First-principles data

Calculations on the point defect Mn<sub>Ti</sub> in tetragonal SrTiO<sub>3</sub> (space group I4/mcm) (charge 0, spin 3/2, about C1 symmetry, nucleus: Ti with 6 O at 1.87 to 2.04 Å, 3.87 Å from the atom with the most spin, mean of 3 alike) with r²SCAN on HSE06 geometries (remark: hardly checked against measurements for such a metal; some of the distortion may be the host's own; its structure isn't quite that of the measured centre; in a test radical the isotropic part was over 25% off the all-electron value) yield an isotropic part of the ⁴⁷Ti hyperfine tensor of 0.93 MHz and an A<sub>dip</sub>(⁴⁷Ti) (A∥ = A<sub>iso</sub> + 2A_dip) of 0.02 MHz.